Task: estimate the DFT-PBEsol result for the Sn_{Sb} defect in GeSb₂Te₄ (R3̄m, rhombohedral) (1 out of 8).
Answer: substitution energy -0.38 eV

Task: estimate the DFT-PBEsol result for the In_{Zn} defect in magnesium zinc oxide (MgZnO₂) (Cm, monoclinic) (-1.5% (101̄0) biaxial strain ({211} of the parent cubic lattice), 1 out of 9 replaced).
Answer: substitution energy 1.14 eV

Q: What does DFT (LDA) give for Ga substituting for Sn in ZrSnS4 (P3m1) (1 in 4) (remark: doubtful: it includes the strain energy of another functional's geometry)?
A: The substitution energy is 0.77 eV.

Task: estimate the DFT-PBE result for Ba substituting for La in LaNbO4 (I41/a) (1 in 4).
Answer: substitution energy 4.37 eV